Compound; Symmetry; Case; Theory; Remark; Theoretical energy band gap [eV]
ordered In0.5Ga0.5Se0.5S0.5; #6; -; HSE; doubtful: the cell may not be fully relaxed; 1.3
GaPOS3; #1; uniaxially strained by -1.2% along [001]; DD-r2SCANH; -; 4.9